We ran MS2 on the (110) surface plane of Ag2BrCl (I-42d, #122) (6.4 Å slab) (remark: doubtful: it includes the strain energy of another functional's geometry) and found that its surface formation energy is 0.04 J/m^2.

We ran DFT (r2SCAN) on the (110) surface plane of CoFe2Pd3 (P4/mmm, #123) (5.6 Å slab) and found that its surface formation energy is 1.88 J/m^2.

We ran mBEEF on the (001) surface plane of AgCl3Na2 (Immm, #71) (11.7 Å slab) (remark: doubtful: it includes the strain energy of another functional's geometry) and found that its surface formation energy is 0.38 J/m^2.

We ran hybrid DFT (HSE06) on the (010) surface plane of CuRh3Zn2 (Cmmm, #65) (12.6 Å slab) (remark: doubtful: it includes the strain energy of another functional's geometry) and found that its surface formation energy is 1.72 J/m^2.

When the (001) surface plane of AsK (P212121, #19) (5.8 Å slab) is calculated with r2SCAN+D3(BJ), the surface formation energy is 0.33 J/m^2.

We ran DFT (r2SCAN) on the (110) surface plane of IrRuSc2 (Fm-3m, #225) (6.7 Å slab) and found that its surface formation energy is 2.26 J/m^2.

We ran HISS on the (100) surface of CuSn2GaO4 (C2/m) (16.9 Å film) (remark: doubtful: it includes the strain energy of another functional's geometry) and found that its surface formation energy is 0.20 J/m^2.

When the (010) surface plane of Ag5Cu4 (Fmmm, #69) (4.0 Å slab) is calculated with optPBE-vdW (remark: doubtful: it includes the strain energy of another functional's geometry), the surface formation energy is 1.10 J/m^2.

We ran DFT-PBEsol on the (0001) surface plane of Mg4PdZn2 (R-3m, #166) (7.2 Å slab) and found that its surface formation energy is 0.82 J/m^2.

We ran DFT (r2SCAN) on the (100) surface plane of Cd2SeTe (P4/nmm, #129) (6.2 Å slab) and found that its surface formation energy is 0.55 J/m^2.

When the (010) surface plane of Ag2Al (P21/m, #11) (8.9 Å slab) is calculated with DFT-PBEsol, the surface formation energy is 1.18 J/m^2.

We ran DFT-PBEsol on the (010) surface plane of C4HfW2Zr (C2/m, #12) (6.3 Å slab) and found that its surface formation energy is 3.18 J/m^2.

When the (110) surface plane of manganese aluminum (Pm-3m, #221) (6.2 Å slab) is calculated with MACE-MPA-0 (machine-learned potential), the surface formation energy is 1.72 J/m^2.

When the (110) surface plane of K3Sb2 (C2/c, #15) (19.3 Å slab) is calculated with r2SCAN+rVV10, the surface formation energy is 0.27 J/m^2.

When the (100) surface plane of Ba2HfSe4 (I4/mmm, #139) (7.7 Å slab) is calculated with hybrid DFT (HSE06), the surface formation energy is 0.44 J/m^2.

We ran DFT (LDA) on the (110) surface plane of CoCuNiTi (P4mm, #99) (4.2 Å slab) (remark: doubtful: it includes the strain energy of another functional's geometry) and found that its surface formation energy is 2.17 J/m^2.

We ran rev-vdW-DF2 on the (100) surface of MoPd3 (I4/mmm) (3.8 Å film) (remark: doubtful: it includes the strain energy of another functional's geometry) and found that its surface formation energy is 2.23 J/m^2.

When the (100) surface plane of Pb3SeSn2Te4 (I4/mmm, #139) (4.5 Å slab) is calculated with DFT-PBEsol, the surface formation energy is 0.25 J/m^2.

When the (110) surface plane of Ta8Ti (I4/mmm, #139) (13.9 Å slab) is calculated with PET-OMat-S (machine-learned potential), the surface formation energy is 2.19 J/m^2.

When the (110) surface plane of PdPt2 (I4/mmm, #139) (7.8 Å slab) is calculated with DFT (r2SCAN), the surface formation energy is 1.94 J/m^2.

When the (100) surface plane of GaScY (P4/nmm, #129) (12.7 Å slab) is calculated with hybrid DFT (HSE06) (remark: doubtful: it includes the strain energy of another functional's geometry), the surface formation energy is 1.29 J/m^2.

We ran hybrid DFT (HSE06) on the (010) surface plane of Sc3SeTe (P21/m, #11) (3.9 Å slab) (remark: doubtful: it includes the strain energy of another functional's geometry) and found that its surface formation energy is 0.79 J/m^2.

We ran DFT (LDA) on the (11-20) surface plane of GaInO2 (R-3m, #166) (7.5 Å slab) (remark: doubtful: it includes the strain energy of another functional's geometry) and found that its surface formation energy is 1.45 J/m^2.

We ran hybrid DFT (HSE06) on the (001) surface plane of AsBiS3 (Pnma, #62) (6.5 Å slab) and found that its surface formation energy is 0.15 J/m^2.